r²SCAN run on triclinic BeZn7In8P8S8 [P1, #1], (13-1) face finished: specific surface energy = 0.54 J/m^2
r²SCAN run on Ga2GeS [I-42d], (103) surface finished: specific surface energy = 0.77 J/m^2
r²SCAN run on tetragonal LaAg2Al2 [P4/nmm, #129], (103) face finished: specific surface energy = 1.13 J/m^2
r²SCAN run on Nb3Mo [Pm-3n], (310) surface finished: specific surface energy = 2.45 J/m^2
r²SCAN run on Nb5Ga4 [P63/mcm], (11-21) surface finished: specific surface energy = 2.23 J/m^2
r²SCAN run on Ti2W [P-3m1], (20-21) surface finished: specific surface energy = 2.35 J/m^2
r²SCAN run on triclinic Fe7Co4Ga [P-1, #2], (122) face finished: specific surface energy = 2.43 J/m^2
r²SCAN run on hexagonal LaPd5 [P6/mmm, #191], (10-13) face finished: specific surface energy = 1.58 J/m^2